Al2AsP (space group No. 160), Ge dopant on an Al site (Ge(Al)) (next to 1 As and 3 P), under +4.5% of biaxial strain in the (0001) plane ({111} on the underlying cubic axes), 1 in 14 / PBEsol / substitution energy 1.61 eV
BaSrTi2O6 (BST50) (space group No. 99), P dopant on an O site (P(O)) (site 2 of 4), 1 in 24 / PBEsol (remark: doubtful: it includes the strain energy of another functional's geometry) / substitution energy 8.00 eV
As4Ge2Sr3 (space group No. 14), Se dopant on an As site (Se(As)) (site 2 of 4), 1 in 16 / PET-MAD-S 1.6 (machine-learned potential) / substitution energy -1.11 eV
Mg3O4Zn (space group No. 221), In dopant on a Mg site (In(Mg)), 1 in 12 / r2SCAN+D3(BJ) (remark: doubtful: it includes the strain energy of another functional's geometry) / substitution energy 5.63 eV